[r2SCAN meta-GGA] Bi2SiO5 (Cmc21): magnetic moment per atom = 0.00 Bohr magnetons per atom
[perturbation theory (r2SCAN)] Ga4Ge3SiO8N4 (P2), temperature: 300, bands: hse06, carriers: electrons, doping: 19: AMSET input high-frequency relative permittivity = 4.4
[a learned potential, harmonic, on a structure that the potential relaxed and DFT didn't] MgTb2GeO6 (#14), element: Ge: frequency of the softest zone-centre optic mode with a machine-learning interatomic potential (negative when imaginary) = 93 cm⁻¹, ML-potential frequency of the top Gamma-point phonon excluding the LO shift = 711 cm⁻¹, minimum phonon frequency over cell-doubling q-points with a machine-learned interatomic potential (negative values denote imaginary frequencies) = 75 cm⁻¹, wavenumber of the largest imaginary mode from a machine-learned force field (written as negative, 0 if absent) = 0 cm⁻¹, maximum phonon frequency (machine-learning potential) = 722 cm⁻¹, mean phonon frequency ⟨ω⟩ (MLIP) = 365 cm⁻¹
[Boltzmann equation in r2SCAN] double perovskite Sr2AlTaO6 (Fm-3m), temperature: 300, grain: 20: mean κ_lat at T = 300 K obtained by solving the phonon Boltzmann equation with r2SCAN force constants = 9.45 W m⁻¹ K⁻¹, smallest principal value of the lattice thermal conductivity tensor at 300 K from the Boltzmann transport equation with r²SCAN = 9.45 W m⁻¹ K⁻¹, ratio of maximum to minimum directional lattice thermal conductivity at 300 K from the Boltzmann transport equation with the r2SCAN functional = 1.00, average frequency-normalised phonon linewidth at 300 K (Boltzmann transport, r2SCAN) = 1.83 %, Wigner coherence term as a fraction of the total lattice thermal conductivity at 300 K (r2SCAN, Boltzmann transport) = 7.24 %, mean phonon thermal conductivity κ_ph at 300 K and 20 nm grain size calculated with the r2SCAN functional = 5.9 W m⁻¹ K⁻¹
[r2SCAN+U] AlV3O6F2 (Cm) (remark: the magnetic order is undecided): magnetic moment per atom = 0.33 Bohr magnetons per atom
[Boltzmann equation in PET-MAD, on a structure that the potential relaxed and DFT didn't] Cu3VS4 (P-43m), temperature: 300, grain: 50: wave-like tunneling fraction of κ_L at 300 K from the Boltzmann transport equation with a machine learning potential = 1.32 %, τ_4ph⁻¹/τ_tot⁻¹ for heat-carrying phonons at T = 300 K (machine-learned potential, Boltzmann equation) = 15.5 %, Λ_50 at 300 K (phonon BTE, MLIP) = 123.3 nm, κ_L along a at 300 K (MLIP, BTE) = 8.15 W m⁻¹ K⁻¹, bb component of the lattice thermal conductivity tensor at 300 K (BTE with MLIP force constants) = 8.15 W m⁻¹ K⁻¹, MLIP-based BTE lattice thermal conductivity along c at 300 K = 8.15 W m⁻¹ K⁻¹
[r2SCAN, from the optical spectrum] AlIn2S4 (#227): plasma frequency of the conduction electrons = 3.69 eV
[r2SCAN meta-GGA] BiNiLa (110) surface (#216), NSP calculation: E_surf = 0.95 J/m^2